DFT results

[r²SCAN] Cu on the Al site at the coincidence interface between RuAl(110) and N-terminated TiN(111), one solute atom per 1.64 nm², with TiN strained 1.7% and -1.2% to fit a 13:21 surface-cell match at 11.3° rotation (remark: this method missed its lab check; an idealized interface, with no sites tried inside the TiN; the host has moments that may be an artifact; may not be fully relaxed): Rice-Wang strengthening energy per solute atom (positive = strengthening, negative = embrittling), solute remaining on the TiN surface = 0.95 eV, ΔW_sep/A, solute on the TiN fracture surface = 0.09 J/m^2
[r²SCAN] Br at the bcc Mo Σ5 (210)[001] symmetric tilt GB, solute coverage of one atom per 0.89 nm² (remark: not checked against measurements): ΔE_seg,FS from substitutional bulk Mo, minimum-energy site on either fracture surface, negative if bound = -6.91 eV
[LAK on r2SCAN geometries] amorphous indium gallium zinc oxide with an atomic ratio of In:Ga:Zn = 1:2:1, O atom (bonded to 1 In, 2 Ga and 1 Zn; to 1 In, 1 Ga and 1 Zn without the defect; 3.33 Å from the defect) at interstitial H (charge -1; as a hydroxyl; nearest metals Ga at 2.3 Å, Ga at 2.3 Å, Zn at 2.8 Å, Zn at 3.0 Å and In at 3.0 Å) (remark: such values missed their lab check; a learned potential made the glass; metals trap two of the electrons, and in HSE06 such forms are almost never as stable as charge +1; includes a lasting rearrangement of the glass): ¹⁷O quadrupole coupling constant (C_Q) = 1.31 MHz
[HSE06-D3//r2SCAN+rVV10] SiH3(NMe2) adsorbed on α-cristobalite SiO2(101) with 4.9 Cl per nm², coverage 0.61 × 10¹⁴ cm⁻², molecular state (remark: not checked against measurements): adsorption energy, negative when adsorption is favourable = -0.44 eV
[PBEsol ΔSCF on r2SCAN geometries] monoclinic HfO2(001) between Ti3AlC(001) electrodes, Al atom (bonded to 11 Ti at 2.81 to 2.97 Å; 3.1 Å from the defect's centre; 4.1 Å into the electrode from the electrode's other outer plane) at a Ti vacancy (4.1 Å into the electrode from the electrode's outer plane) in a stack (remark: atoms' shifts narrowly missed their lab check; one small model of the interface; the stack's own moments are left out; the frozen core made Al's shifts 12% off in test molecules): defect-induced shift in the Al 2p binding energy of the same atom = -0.27 eV, initial-state part of the defect-induced Al 2p BE shift (same atom, with vs. without the defect) = -0.23 eV, contribution of final-state screening to the aluminum 2p XPS shift compared with the same atom without the defect = -0.04 eV
[DD-PBE0 on HSE06 geometries] monoclinic HfO2 (space group P2_1/c), Ag_{i}, charge 0, spin 1/2, about C1 symmetry, nucleus: Hf with 7 O at 2.03 to 2.30 Å, 4.36 Å from the atom with the most spin (remark: this charge is never the stable one): N↑ − N↓ in the atom's Voronoi cell = 0.016 electrons
[r2SCAN+rVV10] bare W(110), gain peak (mostly the antisymmetric deformation of CH3 bonded to N) in the infrared difference spectrum (after less before, reacting groups only, field normal to the surface, 20 cm-1 line width) of the step SiMe3(NMe2) → SiMe3* + NMe2*, 1.1 nm² cell (remark: such values missed their lab check in r2SCAN+rVV10; the product may have lower forms): harm. freq. = 1475 cm-1
[r2SCAN+rVV10] otherwise H-covered 3C-SiC(001)-2×1, reaction PH2* → PH* + H* (decomposition of an adsorbed fragment; the group's H moves to a surface Si atom that is bonded to its site) at the two atoms of one dimer (Si-PH2 and bare Si), 1.52 nm² surface cell (remark: not checked against measurements; the reference surface relaxed to a lower form): energy change of the reaction = -0.29 eV